Computed values

| crystal | space group | system | functional | remark | result |
|---|---|---|---|---|---|
| MgLi2Br4 | Cmmm, orthorhombic | ε_[010] = -0.8%, uniaxial | r2SCAN | - | calculated band gap E_g 5.44 eV |
| ordered HfPtS1.5Se2.5 | Pm, monoclinic | - | HSE06 | - | E_onset (α = 10 μm⁻¹) 1.959 eV; optical reflectance for 589 nm light 42.59 %; refractive index at 589 nm 4.633; optical constant k at λ = 589 nm 0.741; refractive index at 193 nm 2.450; optical constant k at λ = 193 nm 1.674 |
| Ca2ZrTiO6 | P4/mmm | - | DD-r2SCANH | - | calculated band gap E_g 3.67 eV |
| Ni10Mn | C2/m, monoclinic | ε_[010] = +2.4%, uniaxial | r2SCAN | - | density of states within about 0.4 eV of the Fermi energy 0.980 states/eV per atom; near-E_F spin polarization -67.37 %; maximum atom-resolved spin moment 3.525 μB |
| InLuSr2Te4 | Imma, orthorhombic | ordered, space group C2/m, 62% unlike pairs | PBEsol | - | density of states within about 0.4 eV of the Fermi energy 0.223 states/eV per atom; energy per atom referenced to the P2/m-ordered phase with 46% unlike pairs -8.705 meV atom⁻¹ |
| AgIrLa | Imma, orthorhombic | - | HSE06 | without LO-TO splitting | top zone-centre optical mode 261 cm^-1 |
| ordered Cs0.5Rb0.5BrCl2 | R-3m, rhombohedral | - | r2SCAN | - | polycrystalline shear modulus in the Voigt-Reuss-Hill approximation 6.57 GPa; VRH Young's modulus 16.95 GPa; C11 22.92 GPa; C12 10.03 GPa; C13 4.27 GPa |
| ZrNa2F6 | P-31m, trigonal | - | PET-MAD-S 1.6 (machine-learned potential) | - | frequency of the lowest Γ-point optical mode (negative values denote imaginary frequencies) 71.38 cm^-1 |